[DFT (PBEsol)] fcc gold, Au diffusion via vacancies, path: a nearest-neighbour hop (remark: this method missed its lab check): migration volume ΔV_m = ∂E_m/∂P = 2.7 Å3, lowest slope of migration energy vs. tensile biaxial strain in the (111) plane among hop orientations = -27 meV/%, rate of change of the diffusion barrier with equibiaxial tensile strain in the (111) plane, highest value over orientations = -11 meV/%, lowest (signed) strain coefficient of the migration energy among orientations, under uniaxial tension along [100] = -53 meV/%, max. dE_m/dε over orientations (uniaxial stress ∥ [100], tensile ε > 0) = 23 meV/%
[rev-vdW-DF2//r2SCAN+rVV10] H-terminated Si(111) with one H per top-layer Si atom, etch step Cl2(g) → Cl (on a further Si) + Cl (on a further Si), with the surface's Si-Si and Si-Si parted (the first reaction of Cl2 near the Ge-Si back bond of (*Si)GeCl3), surface area of 1.15 nm² per cell (remark: not checked against measurements): binding energy of the reactant on the surface before reaction (negative if bound) = -0.27 eV, reaction energy from the separated reactants to the product = -0.79 eV
[HSE06 on r2SCAN geometries] amorphous In2O3, O atom (bonded to 4 In; 4.00 Å from the defect) at an O vacancy holding one H (charge +1; as H on metal; the missing O was bonded to 3 In; nearest metals In at 1.6 Å, In at 2.2 Å, In at 2.4 Å, In at 3.1 Å and In at 3.8 Å) (remark: such values missed their lab check; a learned potential made the glass; includes a lasting rearrangement of the glass): oxygen-17 quadrupolar coupling C_Q = -2.27 MHz
[ωB97M-V//ωB97X-D3(BJ)] B(NH2)2 + Cl⁺ dissociation channel of isolated BCl(NH2)2⁺ (remark: not checked against measurements): E_diss at 0 K = 8.75 eV
[DFT (r2SCAN)] Cu interstitial defect in hydrogenated amorphous silicon nitride with excess Si (SiN:H, 13 at.% H), in the -1 charge state, mean over the most stable site of each cell (remark: the glass is a bond-switching model; the guest binds to a flaw of the glass in some cells): total spin moment of the cell = 0 μ_B
[rev-vdW-DF2] adsorbed CH3CHC(C)O on Mo(321): d(C_ads–Mo_surf), shortest = 2.08 Å, d(O_ads–Mo_surf), shortest = 1.99 Å, d(H_ads–Mo_surf), shortest = 2.11 Å, d_max(C-C) within the adsorbate = 1.50 Å, intra-adsorbate C–O bond length = 1.36 Å, longest C-H bond length in the adsorbate = 1.16 Å
[HSE06-D3(BJ) on r2SCAN+rVV10 geometries] an antiparallel bilayer of SnSe2 on ZrSe2 sliding from AbC AcB to AbC BaC stacking, sites lettered from the bottom, anions in capitals, strained to a common lattice (remark: not checked against measurements): change in the electrostatic potential step (top vacuum minus bottom vacuum) = -87.6 mV, 2D switchable OOP polarization (half the absolute change in dipole moment per area) = 0.388 pC/m
[r2SCAN+rVV10] antipolar Pbca ZrO2 (001) slab in vacuum (6 cation layers), ε_∥ = -3% (biaxial), both faces clean, (hkl) in the 10.1 × 5.3 × 5.1 Å setting (remark: this method missed its lab check): (d_1,2 − d_bulk)/d_bulk for cation planes numbered from the surface (mean over both sides of the slab) = -1.1 %, (d_2,3 − d_bulk)/d_bulk for cation planes numbered from the surface (mean over both sides of the slab) = 0.0 %, (d_3,4 − d_bulk)/d_bulk for cation planes numbered from the surface (mean over both sides of the slab) = -0.1 %
[r2SCAN-D4//ωB97X-D3(BJ)] gas-phase dissociative ionization e⁻ + GeF4(py) → GeF3(py)⁺ + F + 2 e⁻, py: pyridine (remark: not checked against measurements): 0 K thermochemical limit for the reaction = 11.47 eV
[ωB97M-V//ωB97X-D3(BJ)] the gas-phase ion-pair formation e⁻ + FeH(CO)3 → Fe(CO)3⁺ + H⁻ + e⁻ (remark: not checked against measurements; far from the other functionals): 0 K thermochemical limit for the reaction = 8.52 eV
[RPBE//r2SCAN+rVV10] otherwise clean 2×1 surface of fully strained Si0.5Ge0.5(001) on Si, in-plane strain −2.0%, reaction SiH2* → SiH* + H* (decomposition of an adsorbed fragment; the group's H moves to a surface Si atom that is two bonds from its site) bridging the two atoms of one dimer (Si and Si), A = 2.36 nm² per surface cell (remark: not checked against measurements; one random arrangement of the alloy): Δ_rE = 0.17 eV
[HSE06-D3(BJ)//r2SCAN+rVV10] amorphous HfO2 with 6.7 OH/nm², reaction O-H* + HfCp(NMe2)3 → O-Hf(C5H5)(NMe2)2* + HNMe2 (HfCp(NMe2)3 = (cyclopentadienyl)tris(dimethylamido)hafnium) at a full inhibitor layer of aniline (bound by aniline + OH* → C6H6N* + H2O; 4.2 per nm²), A = 1.19 nm² per cell (remark: not checked against measurements; a surface atom is drawn up, over an unknown barrier; one patch of a glass that a learned potential made): reaction energy from the separated reactants to the separated products = 0.96 eV